First-principles data

[G0W0@r2SCAN (with r2SCAN's spin-orbit coupling added)] Ag₃RbTe₂ (space group C2/m, No. 12): calculated min. direct gap (G0W0, incl. SOC) = 1.04 eV, calculated G₀W₀+SOC gap difference Eg(direct) − Eg(fundamental) = 0.00 eV
[G0W0@r2SCAN (with r2SCAN's spin-orbit coupling added)] ordered Bi₂Te₀.₅S₂.₅ (space group C2/m, No. 12): calculated min. direct gap (G0W0, incl. SOC) = 0.43 eV, calculated G₀W₀+SOC gap difference Eg(direct) − Eg(fundamental) = 0.03 eV
[G0W0@r2SCAN (with r2SCAN's spin-orbit coupling added)] CsI3 (space group Pnma): calculated min. direct gap (G0W0, incl. SOC) = 3.40 eV, calculated G₀W₀+SOC gap difference Eg(direct) − Eg(fundamental) = 0.00 eV
[G0W0@r2SCAN (with r2SCAN's spin-orbit coupling added)] Au₆Rb₄Se₃S₂ (space group P31m, No. 157): calculated min. direct gap (G0W0, incl. SOC) = 3.36 eV, calculated G₀W₀+SOC gap difference Eg(direct) − Eg(fundamental) = 0.05 eV
[G0W0@r2SCAN (with r2SCAN's spin-orbit coupling added)] AuCsTe₂Se (space group C2/c, No. 15): calculated min. direct gap (G0W0, incl. SOC) = 1.48 eV, calculated G₀W₀+SOC gap difference Eg(direct) − Eg(fundamental) = 0.07 eV
[G0W0@r2SCAN (with r2SCAN's spin-orbit coupling added)] BaP₃ (space group C2/m, No. 12): calculated min. direct gap (G0W0, incl. SOC) = 1.50 eV, calculated G₀W₀+SOC gap difference Eg(direct) − Eg(fundamental) = 0.14 eV
[G0W0@r2SCAN (with r2SCAN's spin-orbit coupling added)] Ti₃Pb₂O₈ (space group C2/m, No. 12): calculated min. direct gap (G0W0, incl. SOC) = 3.46 eV, calculated G₀W₀+SOC gap difference Eg(direct) − Eg(fundamental) = 0.20 eV
[G0W0@r2SCAN (with r2SCAN's spin-orbit coupling added)] Ga₆CdTe₁₀ (space group C2, No. 5): calculated min. direct gap (G0W0, incl. SOC) = 1.53 eV, calculated G₀W₀+SOC gap difference Eg(direct) − Eg(fundamental) = 0.00 eV